DFT results

Q: What does PET-OMAD-S (machine-learned potential) give for MgTlAlTe4 [I-4] (on the lattice of MgInAlTe4)?
A: The GH is 14.05 GPa, the E_VRH is 36.05 GPa, the C11 is 39.46 GPa, the C12 is 22.73 GPa, the C13 is 21.74 GPa and the C33 is 38.02 GPa.

Q: What does rVV10 give for C14H6Br2O2 [P-1]?
A: The length of lattice vector a is 7.213 Å, the lattice constant b is 7.939 Å, the c lattice constant is 11.19 Å, the crystal density is 2.207 g/cm3, the mean nearest-neighbour distance is 1.259 Å and the shortest C–X distance (X in the first shell) is 1.088 Å.

Task: estimate the DFT (PBEsol) result for Mg2Hg2ZnS5 [R3m].
Answer: hole effective mass (harmonic mean over directions) 0.272 mₑ

Q: What does DFT (PBEsol) give for kotulskite (PdTe) [P6_3/mmc] (+1.12% shear strain between [1-100] and [0001])?
A: The D(E) averaged from about 0.2 eV below to about 0.2 eV above EF is 0.494 states/eV per atom, the ⟨vF⟩ is 6.045 10⁵ m/s, the energy relative to the unstrained structure is 0.171 meV atom⁻¹ and the tangential stress is 0.236 GPa.